Calculated properties

| compound | case | theory | remark | average In-P back-bond ICOHP before surface modification (bonds that stay intact, surface In that receives 1 added F) [eV] | average In-P back-bond ICOHP after surface modification (unbroken bonds, surface In with 1 added F) [eV] |
|---|---|---|---|---|---|
| F-adsorbed InP(110) (θ = 8.2 F/nm², initially adsorbate-free surface) | periodic surface cell, 1.47 nm² in area | r²SCAN+rVV10 | a rebuilt layer, which a real surface needn't reach; from a provisional projection | -4.62 | -4.49 |